With HSE06, we obtain for rock-salt TiC [Fm-3m] (+2% uniaxial strain along [111], other dimensions held) a calculated band gap of 0.00 eV.
Calculations on Li2MoOF5 [Cm, No. 8] with PET-OMat-S (machine-learned potential) yield a bulk modulus of 50 GPa.
With WC, we obtain for BaLuO6Br [P312] (remark: without LO-TO splitting) a highest zone-center phonon of 574 cm-1.
With SevenNet-l3i5+D3(BJ) (machine-learned potential), we obtain for AsOF [P-1, No. 2] (at 8 GPa) (remark: without LO-TO splitting) a highest zone-center phonon of 694 cm-1.
Calculations on TiNiSi4 [C2/m] with r2SCAN yield a lattice constant a of 6.339 Å, a lattice constant b of 3.657 Å, a lattice constant c of 7.851 Å, a density of 4.147 g/cm³, a mean distance to the nearest neighbour of 2.353 Å and a mean distance from Ti to its 8 nearest neighbours of 2.633 Å.
Calculations on TiRhCuAl [F-43m, No. 216] with HSE06 yield an elastic constant C44 of 93.66 GPa, a Poisson's ratio (Hill average) of 0.347, a longitudinal speed of sound in a polycrystal of 5.943 km/s, a transverse speed of sound in a polycrystal of 2.875 km/s and an elastic Debye temperature of 400.9 K.
With r²SCAN+rVV10, we obtain for BN [Fmm2, No. 42] a lattice constant a of 2.502 Å, a lattice constant c of 4.327 Å, a density of 2.312 g/cm³, a mean distance to the nearest neighbour of 1.443 Å, a shortest distance from N to its first shell of neighbours of 1.443 Å and a longest distance from N to its first shell of neighbours of 1.444 Å. As measured, BN (hexagonal B12) has a density of 2.25 g/cm³ (X-ray density).
With PBEsol, we obtain for Mg2NF [R-3m, No. 166] a formation energy of -1.76 eV/atom.
With r2SCAN, we obtain for Ga3AlP2Sb2 [R3m] (-2.4% uniaxial strain along [11-20]) a volume of 24.3 Å³/atom.
Calculations on Rh2PtGa [P4/mmm] with LDA yield a density of states within about 0.2 eV of the Fermi level of 0.879 states/eV per atom and a mean Fermi velocity of 3.794 10⁵ m/s.
Calculations on ordered Mg0.5Zn0.5Hf0.25Zr1.75 [I4mm, No. 107] (+3% uniaxial strain along [001], other dimensions held) with r2SCAN yield a calculated band gap of 0.00 eV.
With HSE06, we obtain for Al2S2Te [I4_1md, No. 109] a calculated band gap of 3.57 eV.
Calculations on In3AlAs3Sb [Pm] with SOGGA yield an elastic Debye temperature of 241.5 K.
With r2SCAN, we obtain for ordered Cs1.5K0.5LiP [Pm, No. 6] a formation energy of -0.48 eV/atom.
Calculations on Sr2CaSbBr2Cl [P4/mmm, No. 123] with r2SCAN yield a static dielectric constant of 13.8.
With PET-MAD-S 1.6 (machine-learned potential), we obtain for BaYPd2Ga2 [P-3m1, No. 164] a formation energy of -0.82 eV/atom.